DFT results

Compound  Space group  Case  Method  Result  measured
Zr2GeTe  P63/mmc  (20-21) surface  r2SCAN  surface energy γ 1.2 J m⁻²  -
monoclinic CrPd16Si15  Cm  -  r2SCAN  heat of formation -0.5 eV atom⁻¹  -
bismoclite (BiOCl)  -  -  r2SCAN+rVV10  calculated lowest direct bandgap 3.40 eV  smallest direct gap = 3.5 eV (298 K, optical absorption)
orthorhombic CaGaO(BO3)  Ccc2  -  TASK  calculated difference between the minimum direct gap and the fundamental gap with the TASK functional 0.08 eV  -